With M05-2X, we obtain for C14H30Cl2N4O8 (P1) (at 2 GPa) a computed VBM–CBM gap of 8.88 eV.
With vdW-DF, we obtain for LaNi2S4 (I41/a) a computed VBM–CBM gap of 0.00 eV.
Calculations on Ge1 Si13 (Cm) (-1.6% uniaxial strain along [010]) with DFT-PBEsol yield a computed VBM–CBM gap of 0.29 eV.
With GLLB-SC, we obtain for Ag1 Cu3 Te4 Ti1 (I222) (-1.6% biaxial strain in the (001) plane) a computed VBM–CBM gap of 1.38 eV.
Calculations on In2 S3 Sn3 Te3 (R3m) with DFT (LDA) yield a computed VBM–CBM gap of 0.00 eV.
Calculations on Hf1 S1 Te7 Zr3 (P3m1) with HSE06+D3(BJ) yield a computed VBM–CBM gap of 0.00 eV.
Calculations on Cd1 Mg1 S1 Te1 (I$\bar{4}$m2) (at 6 GPa) with PBEsol+D3(BJ) yield a computed VBM–CBM gap of 0.00 eV.
With DFT-r2SCAN, we obtain for WSn3S4Se4 (R3m) a computed VBM–CBM gap of 0.00 eV.
Calculations on Al1 Y4 Zn2 (R$\bar{3}$m) (on the lattice of Ca4Zn2Al) with DFT-HSE06 yield a computed VBM–CBM gap of 0.00 eV.
Calculations on Ca1 P1 Pd1 (Pmc2$_1$) with DFT-PBEsol yield a computed VBM–CBM gap of 0.00 eV.
Calculations on HgIn2PbI3Cl (P1) (P1 order with 40% unlike pairs) with N12 yield a computed VBM–CBM gap of 1.32 eV.
Calculations on Zn8Pb (I4/mmm) with DFT-HSE06 yield a computed VBM–CBM gap of 0.00 eV.
With HSE06+D3, we obtain for SiI4 (I-42m) a computed VBM–CBM gap of 3.66 eV.
With DFT-r2SCAN, we obtain for As3 Au1 Ca2 Cu4 (P$\bar{4}$m2) (+1.2% biaxial strain in the (001) plane) a computed VBM–CBM gap of 0.00 eV.
With DD-RSH-CAM, we obtain for Hg2 Si1 Te4 (I$\bar{4}$2m) a computed VBM–CBM gap of 1.39 eV.
With DFT-HSE06, we obtain for MgSnS2 (P4/nmm) (on the lattice of MgSnSe2) a computed VBM–CBM gap of 1.48 eV.